Calculated properties

B diffusion along the coherent interface of Rh(111) with Ru(0001) (1:1 surface unit cells, twist angle 0°, in-plane strain in Ru of -0.6% and -0.6%) was studied in GGA-PBEsol (remark: the same calculation in r2SCAN missed its lab check; an idealized interface), where its energy of substitutional B above the most favourable B configuration there equals 1.39 eV and its energy of the B interstitial relative to the lowest-energy B configuration there equals 0.00 eV.